1. amorphous oxide with a metal composition of In:Ga:Zn = 5:1:3, Zn atom (with a share of the trapped electrons; neighbours O at 1.98, 2.06, 2.09 and 2.22 Å; nearest metal In at 2.55 Å; 2.3 Å from the defect) at an O vacancy holding one H (charge -1; as H on metal; the missing O was bonded to 2 In, 1 Ga and 1 Zn; nearest metals Ga at 2.0 Å, In at 2.2 Å, In at 2.2 Å, Zn at 2.3 Å and In at 3.4 Å): r2SCAN ΔSCF (remark: not checked against measurements; a learned potential made the glass; it may ionize in a larger cell; metals trap two of the electrons, and in HSE06 such forms are almost never as stable as charge +1; without the cell's charged background, about 0.2 eV higher per unit of positive charge) XPS chemical shift ΔEb of the Zn 2p level relative to its mean in the defect-free film -0.40 eV
2. zinc-blende GaAs (F-43m), Sb on Ga's site, charge +1, 1 unpaired electron, no free-carrier scattering, 1e20 defects/cm³: PBEsol (partly with r2SCAN force constants) + T-matrix and Boltzmann transport (remark: the same calculation in r2SCAN missed its lab check on dopants that give free carriers; the defect's scattering is probably a little low; leaves out scattering by the defect's spin or reorientation; from a small supercell, whose images affect the defect strongly) relative lowering of the 300 K lattice thermal conductivity 48 %, defect-induced thermal resistivity at 300 K 26 m K/kW
3. bare Al(111), surface Al atom (bonded to 9 Al, and to Zn of the adsorbate; 0.1 Å above the adsorbate-free surface's top heavy atom; one of 2 alike) beside intact adsorbed ZnEt2, coverage 0.91 per nm²: PBEsol ΔSCF on r2SCAN+rVV10 geometries (remark: its lab check passed, but had no case like this; at best metastable, as a reacted form is lower) Al 2p3/2 core-level binding energy relative to EF (calibrated against one experimental peak) 72.76 eV, ΔBE(Al 2p3/2) vs. the substrate peak 0.11 eV
4. gas-phase dissociative electron attachment e⁻ + Rh(allyl)(CO) → Rh(CO)⁻ + allyl: CCSD(T)//ωB97X-D3(BJ) (remark: not checked against measurements) 0 K thermochemical threshold energy 1.60 eV
5. (001) face of silicon (2×1 structure, rest of the surface covered with H), band of the bend of SiH bonded to two Si (the higher in wavenumber of 2 such; one mode per cell) at the reacting site after the step Cl* + H* → HCl(g) (with both atoms from the first of two neighbouring top atoms that aren't dimerised (SiH-Cl and SiH-H); each site atom also has an outer H), 2.4 nm² cell: PBEsol (remark: not checked against measurements; the product may have lower forms; rough, from few k-points) absolute IR intensity A per cell (E ∥ surface, both directions summed) 740 km/mol
6. initially bare Ir(111), after adsorbing 1.3 N per nm², 0.76 nm² cell: r2SCAN+rVV10 (remark: from a provisional projection) mean N-Ir ICOHP (added N bonded to 3 Ir, in an hcp hollow) -5.12 eV, mean N-Ir bond order ICOBI (added N bonded to 3 Ir, in an hcp hollow) 0.72
7. gaseous B(NH2)2, name: diamidoboron: binary-encounter-Bethe (BEB) theory on Hartree-Fock orbitals with an ωB97M-V threshold (remark: not checked against measurements) electron-impact total ionization cross section (TICS) at 8 eV 0.0544 Å², electron-impact total ionization cross section (TICS) at 10 eV 0.345 Å², electron-impact total ionization cross section (TICS) at 12 eV 0.752 Å², electron-impact total ionization cross section (TICS) at 15 eV 1.51 Å², electron-impact total ionization cross section (TICS) at 20 eV 2.79 Å², electron-impact total ionization cross section (TICS) at 30 eV 4.91 Å²
8. rutile TiO2 (P42/mnm), Si on Ti's site: r2SCAN with HSE06 band edges + a polaron self-interaction correction (remark: may be too deep; a charge may not be stable; the host's gap is unsure; the carriers probably lie mostly on the host's atoms) (0/+1) level relative to the valence band maximum 0.28 eV, (0/+1) level's depth below the conduction band minimum 3.09 eV
9. surface reaction CH3CH_ads → CH3_ads + CH_ads on Al3Ta(110), Al termination: harmonic transition-state theory on rev-vdW-DF2 (remark: this method missed its lab check on barriers) decadic logarithm of the forward rate coefficient in s⁻¹ at 200 °C -1.6, decadic logarithm of the forward rate coefficient in s⁻¹ at 300 °C 1.0, decadic logarithm of the forward rate coefficient in s⁻¹ at 400 °C 2.8, log10 of the reverse rate constant in s⁻¹ at 300 °C, per site at unit coverages 1.2
10. bare monoclinic HfO2(001), O atom (in ClMoO2; bonded to Mo, and to Hf of the surface) of reacted MoO2Cl2 (split into ClMoO2 (on Hf and O) and Cl (on Hf)), coverage 0.95 per nm²: HSE06 ΔSCF on r2SCAN+rVV10 geometries (remark: not checked against measurements; the surface is metastable, as it has a lower form; other products may be lower) O 1s binding energy minus that of O bonded to Mo in gaseous MoO2Cl2 -2.17 eV
11. MeCHO adsorbed on bare θ-TaN(0001), ending in Ta, coverage 1.12 per nm², intact: vdW-DF2 (remark: the same calculation in r2SCAN+rVV10 missed its lab check; the surface is metastable, as it has a lower form) adsorbate binding energy Eb (more negative = stronger binding) -2.28 eV
12. gaseous NiFCl⁻, doublet, anion of: chlorofluoronickel: ωB97X-D3(BJ) harmonic vibrational frequency of mode 1 of 4 (ascending order) 86 cm⁻¹, harmonic vibrational frequency of mode 2 of 4 (ascending order) 122 cm⁻¹, harmonic vibrational frequency of mode 3 of 4 (ascending order) 327 cm⁻¹, harmonic vibrational frequency of mode 4 of 4 (ascending order) 546 cm⁻¹
13. BaPd2As2 (P4/mmm), r2SCAN structure: LAK + Boltzmann transport with a constant relaxation time (remark: the same calculation in r2SCAN missed its lab check on Hall coefficients for a constant mean free path) low-field Hall coefficient R0 for H ∥ a at T = 295 K 2.78 ×10⁻¹⁰ m³/C, low-field ordinary Hall coefficient RH at 295 K for B ∥ c -0.629 ×10⁻¹⁰ m³/C, direction-averaged ordinary low-field Hall coefficient RH at 295 K (negative for electrons) 1.64 ×10⁻¹⁰ m³/C
14. gas-phase dissociation AlMe(NMe2)2⁺ → AlMe(NMe2) + NMe2⁺: ωB97M-V//ωB97X-D3(BJ) (remark: not checked against measurements; a ground state's spin is unsure; the ion is taken intact, though it has a lower isomer) 0 K dissociation energy 5.29 eV
15. Y_Hf–V_O pair at the 180° domain wall lying in the (010) plane of the polar o-phase (Pca2₁) of HfO2, with the tetragonal pattern kept and the polar layers in register, charge +1, defect at (0, 0, 0) and (-0.25, -0.25, 0.25) of the non-polar parent's cell, 3-fold O site, one defect per 53 Å² of wall, wall moving with oxygen staying in its cation tetrahedron: r2SCAN+rVV10 (remark: not checked against measurements) total barrier to moving the same area of domain wall with no defect present 0.264 eV
16. aqueous Y(OH)F(H2O)-OY(OH)2(H2O) + F⁻ reaction (Y–O cleavage, Y2O3 cluster model), 3 further explicit waters, etchant at 1 mol/L, an alternative to the lowest path found, a path on which the metal first binds the new group: r2SCAN-D4/SMD//B3LYP-D4 (remark: this method missed its lab check; the metal has fewer neighbors than in many solids, so may react far more easily than its film; the metal may hold too few waters; ωB97M-V's barriers on metals are below measured ones; forms with a further bridge, which can be much lower, were left out) activation free energy at 25 °C (largest rise from the reactants or any earlier minimum) 44.7 kJ/mol
17. gas-phase dissociative ionization e⁻ + SnEtCl → SnCl⁺ + C2H5 + 2 e⁻: r2SCAN-D4//ωB97X-D3(BJ) (remark: not checked against measurements) 0 K thermochemical threshold energy 9.18 eV
18. bare Mo(110), O atom (bonded to C, and to 2 Mo of the surface) of intact adsorbed CF3COOH, coverage 0.89 per nm²: PBEsol ΔSCF on r2SCAN+rVV10 geometries (remark: its lab check passed, but had no case like this) O 1s core-level binding energy relative to EF (calibrated against one experimental peak) 531.62 eV
19. a-InGaZnO4 (low density, 5.24 g/cc), O atom (bonded to 1 In and 2 Zn at 1.83 to 2.11 Å), defect-free, quenched sample 6: r2SCAN (remark: such values missed their lab check; a learned potential made the glass) ¹⁷O C_Q 5.12 MHz, ηQ 0.35
20. [Si(C2H3O2)(OH)3] in water, tetrahedral, singlet, ligand bound by 1 carboxyl O; ligand, in any protonation state: acetate: B3LYP-D4/C-PCM with no outer waters maximum harmonic vibrational wavenumber 3813 cm⁻¹
21. bare Ru(0001), reaction HfI4 → HfI4* (between the inhibitors) at a full inhibitor layer of bis(dimethylamino)dimethylsilane (bound by SiMe2(NMe2)2 → SiC6H17N2* + ½ H2; 1.9 per nm²), 1.57 nm² cell, gas at 10 Pa: transition-state theory on rev-vdW-DF2//r2SCAN+rVV10 (remark: not checked against measurements; from a constrained structure, not a true saddle; the inhibitors move aside, over an unknown barrier; the top may be a constrained point on the way into the layer; with estimated vibrations) Arrhenius activation energy referenced to the adsorbed state at 250 °C 0.83 eV, base-10 logarithm of the unimolecular rate constant from the adsorbed state in s⁻¹ at 250 °C 4.8, lg(k_rev/s⁻¹), T = 250 °C -12.0, log10 of the reaction probability at 250 °C -9.9
22. hexagonal InN (P63mc, no. 186), substitutional Sn solute on the In site at the (0001) deformation fault (I2), charge +1: HSE06 on r2SCAN geometries (remark: not checked against measurements) dopant segregation energy at the site closest to the fault plane, taken from the side of the polar fault with the lower dopant energy, negative values meaning segregation is favored 0.115 eV, dopant segregation energy at the most favorable site near the fault, taken from the side of the polar fault with the lower dopant energy, negative values meaning segregation is favored -0.008 eV
23. V_O defect in amorphous In2O3, 180-atom sample no. 6, Fermi level at the conduction band minimum, against ½O2: HSE06 (relaxed in HSE06) (remark: a learned potential made the glass; not checked against measurements; the highest saddle's energy is only estimated; corrected for the glass's own relaxation) formation energy of the most stable site plus percolation barrier for migration, charge +2 2.38 eV
24. amorphous Al2O3 surface bearing 7.2 OH groups per nm², MoCl5 adsorbed on a full inhibitor layer of bis(dimethylamino)dimethylsilane (bound by SiMe2(NMe2)2 + H* → SiC4H12N* + C2H7N; 1.8 per nm²), less one molecule per cell,, 1.11 nm² cell: HSE06-D3(BJ)//r2SCAN+rVV10 (remark: not checked against measurements; one patch of a glass that a learned potential made; the slab has a lower form) molecular adsorption energy, E(surface + molecule) − E(surface) − E(molecule) -1.79 eV
25. bare Cu(111) versus amorphous HfO2 with 6.7 OH per nm², initial uptake of (cyclopentadienyl)trimethoxohafnium with no inhibitor, precursor at 10 Pa: transition-state theory on rev-vdW-DF2//r2SCAN+rVV10 (no better than guessing on published processes) (remark: this method missed its lab check on sticking probabilities; first steps on ideal surfaces, not a film's selectivity; one patch of a glass that a learned potential made; the limits are for a further step that takes 1 s or no time; this approach missed its lab check on selectivity; uptake on HfO2 may be too high) lower limit of log10 of the uptake-rate ratio Cu(111)/HfO2 at 150 °C -7.9, lower limit of log10 of the uptake-rate ratio Cu(111)/HfO2 at 250 °C -10.0, lower limit of log10 of the uptake-rate ratio Cu(111)/HfO2 at 350 °C -11.2, upper limit of log10 of the uptake rate on Cu(111) over that on HfO2 at 150 °C -6.7, upper limit of log10 of the uptake rate on Cu(111) over that on HfO2 at 250 °C -7.0, upper limit of log10 of the uptake rate on Cu(111) over that on HfO2 at 350 °C -7.0
26. amorphous SiO2 slab bearing 4.1 OH per square nanometer of surface, band of the bend of OH bonded to Si (the higher in wavenumber of 2 such; one mode per cell) at the reacting site before the step O-SiHCl2* + H2O → O-SiHCl(OH)* + HCl (earlier: SiHCl3 binds at O-H and loses Cl as HCl), 1.5 nm² cell: PBEsol (remark: not checked against measurements; one small patch, and a learned potential made the glass; rough, from few k-points) absolute IR intensity A per cell (E ∥ surface, both directions summed) 160 km/mol
27. gaseous [Ge(NH2)2]2: PBE0-D3(BJ) magnitude of the dipole moment 0.28 D, HOMO energy level -5.65 eV, computed HOMO-LUMO energy gap 5.12 eV, zero-point energy (ZPE) 279.2 kJ/mol, S°_298 404 J/(mol K), strongest IR band position (harmonic) 902 cm⁻¹
28. the gas-phase reaction RuO4 → RuO2 + O2: ωB97M-V//PBE0-D3(BJ) (remark: not checked against measurements; unsure, as CCSD(T) disagrees) enthalpy of reaction at 298 K 194.5 kJ/mol
29. 4H-SiC, complex formed by an interstitial oxygen atom and carbon on the silicon site (O_i–C_Si), 4H polytype, charge 0, on the Si site with 4 C at 1.88 to 1.89 Å and the C site with 4 Si at 1.88 to 1.90 Å, atom: C with 4 C at 1.56 to 1.70 Å, part of the defect: r2SCAN ΔSCF (remark: such values missed their lab check) C 1s binding energy minus its site-averaged value in the defect-free lattice 3.12 eV, initial-state component of the C 1s XPS chemical shift, referenced to the mean of all carbon sites in the defect-free crystal 3.19 eV, ΔEB(C 1s) due to final-state effects (vs. site-averaged C in the pristine host) -0.07 eV
30. gas-phase ion-pair dissociation e⁻ + RhBr(CO)2 → Rh(CO)2⁺ + Br⁻ + e⁻: CCSD(T)//ωB97X-D3(BJ) (remark: not checked against measurements; a ground state's spin is unsure) 0 K thermochemical threshold energy 7.77 eV
31. C2H5* → CH3CH* + H* on Ni/Si-terminated NiSi(111): harmonic transition-state theory on rev-vdW-DF2 (remark: this method missed its lab check on barriers; the barrier may be too low, as DFT didn't follow the whole path) decadic logarithm of the forward rate coefficient in s⁻¹ at 200 °C -0.4, decadic logarithm of the forward rate coefficient in s⁻¹ at 300 °C 1.9, decadic logarithm of the forward rate coefficient in s⁻¹ at 400 °C 3.5, log10 of the reverse rate constant in s⁻¹ at 300 °C, per site at unit coverages 2.7
32. bare W(110), methoxo(methyl)bis(methylcyclopentadienyl)hafnium adsorbed on a full inhibitor layer of ethanol (bound by EtOH → C2H5O* + ½ H2; 6.7 per nm²), less one molecule per cell,, 1.48 nm² cell: transition-state theory on r2SCAN+rVV10 (remark: not checked against measurements; the reference layer relaxed to a lower form; with estimated vibrations) Arrhenius desorption activation energy of the intact molecule at 250 °C 0.61 eV, log10 A (s⁻¹), molecular desorption, 250 °C 18.8, log10 of the rate constant for non-dissociative desorption in s⁻¹ at 150 °C 11.5, log10 of the rate constant for non-dissociative desorption in s⁻¹ at 250 °C 12.9